Computed values

Compound & Case & Theory & Remark & On-site force constant of V (in any direction) [eV/Å²] \\
\hline
diamond (C) & substitutional vanadium atom, charge -1, 2 unpaired electrons & HSE06 & from a small supercell, whose images affect the defect strongly & 38.7 \\
diamond cubic Si & interstitial vanadium, charge +2, 3 unpaired electrons & r²SCAN & - & 10.1 \\